Simulation summary

DFT (r2SCAN) run on GaAs(001)/Tb interface finished: interfacial energy = -3.97 J m-2
r²SCAN+rVV10 run on orthorhombic Cr3C2(001) on cubic CaO(100) finished: shortest nearest-neighbour distance across the interface = 1.89 angstrom, dipole potential step across the interface = 3.53 eV
r²SCAN+rVV10 run on orthorhombic AlInN2(100) [wurtzite (11-20)] on orthorhombic Sb2Se3(100) finished: ideal work of separation = 0.53 J m-2, shortest nearest-neighbour distance across the interface = 2.17 angstrom, dipole potential step across the interface = -0.66 eV
r²SCAN+rVV10 run on K(110)/TiSi(001) finished: ideal work of separation = 0.84 J m-2, work of adhesion Wad (at most 2γ_metal) = 0.26 J m-2, contact angle (CA) = 0 °, vertical distance across the interface = 2.53 angstrom
r²SCAN+rVV10 run on Cmcm NiB(010) on Fm-3m K2Pt(110) finished: shortest nearest-neighbour distance across the interface = 2.05 angstrom, dipole potential step across the interface = 2.92 eV
r²SCAN+rVV10 run on tetragonal HfH2(101) on rhombohedral Ni3S2(10-11) finished: ideal work of separation = 2.06 J m-2, shortest nearest-neighbour distance across the interface = 1.67 angstrom, Φ(film) − Φ(substrate) = -0.95 eV
r²SCAN+rVV10 with HSE06 band edges run on Im-3m Cr(100) on Ia-3 Y2O3(110) (remark: this method failed a lab check: a barrier's change between two metals on one substrate) finished: n-type barrier height = 1.00 eV, p-type barrier height = 4.68 eV
DFT (r2SCAN) run on Co3Ni on an amorphous HfO2 substrate (remark: a learned potential made the glass; this method failed a lab check: effective work function on HfO₂) finished: effective work function = 4.309 eV
r²SCAN with HSE06 band edges run on Ga2AsSb(110)/ZrIr3 interface (remark: this method failed its lab check) finished: n-type barrier height = 0.02 eV, p-type barrier height = 0.39 eV
HSE06 with r²SCAN's spin-orbit shift run on MoS2/MoTe2 bilayer finished: calculated band gap Eg of the bottom layer = 1.367 eV, calculated band gap Eg of the top layer = 2.074 eV
r²SCAN+rVV10 run on Pt(111)/Li2O(110) finished: vertical distance across the interface = 2.30 angstrom
r²SCAN+rVV10 run on R-3m CdCN2(11-20) on P-3m1 PtS2(0001) finished: ideal work of separation = 0.40 J m-2, shortest nearest-neighbour distance across the interface = 2.79 angstrom, dipole potential step across the interface = -0.06 eV
a dielectric-dependent hybrid with spin–orbit coupling run on β-Al0.5In0.5GaO3/β-(Al0.125Ga0.875)2O3 heterojunction, pseudomorphic on β-(Al0.125Ga0.875)2O3(001) (remark: this method failed a lab check: barrier for holes) finished: Ev(first layer) - Ev(second layer) = 0.206 eV
r²SCAN+rVV10 with HSE06 band edges run on tetragonal InGaP2(100) [zincblende (110)]/tetragonal AlGaAs2(100) [zincblende (110)] interface (remark: not checked against measurements) finished: Ev(film) - Ev(substrate) = -0.11 eV, Ec(film) - Ec(substrate) = -0.08 eV
r²SCAN+rVV10 with HSE06 band edges run on cubic YPtSb(110)/tetragonal MnF2(100) interface finished: Ev(film) - Ev(substrate) = 2.64 eV, Ec(film) - Ec(substrate) = -1.54 eV
r²SCAN+rVV10 run on HfS2/HfSe2 bilayer finished: binding energy Eb = 13.76 meV Å⁻², d_interlayer = 3.365 angstrom, interlayer dipole step = 0.007 eV
r²SCAN+rVV10 run on hexagonal TaSi2(10-10) on cubic HfC(100) finished: ideal work of separation = 2.80 J m-2, shortest nearest-neighbour distance across the interface = 1.94 angstrom, Φ(film) − Φ(substrate) = -0.27 eV
DFT (r2SCAN) run on substitutional Ti on the Ni site at the NiSi2(001)/Si(001) interface, 1.69×10¹⁴ per cm² (remark: another sort of site lies lower; an idealized interface; this method failed its lab check) finished: electron Schottky barrier height = 0.17 eV, Schottky barrier height to p-type material, φBp = 0.61 eV
r²SCAN+rVV10 run on Fe(110)/BaWO4(001) finished: vertical distance across the interface = 1.51 angstrom
r²SCAN+rVV10 with HSE06 band edges run on SbI3/GaSe bilayer finished: Ec(top layer) - Ec(bottom layer) = -0.675 eV
r²SCAN+rVV10 run on Fm-3m Cu(100) on Pbca PdSe2(001) finished: shortest nearest-neighbour distance across the interface = 2.41 angstrom, dipole potential step across the interface = -0.19 eV
r²SCAN+rVV10 run on Fm-3m Co(111) on P63/mmc SrAgP(0001) (remark: this method failed a lab check: work of separation) finished: ideal work of separation = 2.28 J m-2
r²SCAN+rVV10 run on tetragonal La2BiO2(103) on monoclinic Ta2O5(110) (remark: this method failed a lab check: work of separation) finished: ideal work of separation = 1.29 J m-2
DFT (r2SCAN) run on AlGaN2(0001)/α-FeSi2 interface finished: interfacial energy = 1.11 J m-2